Simulation summary

Calculations on Li₂NbBiO₆ (space group R-3, No. 148) with PBEsol yield a hole mass (harmonic mean over directions) of 2.016 m_e.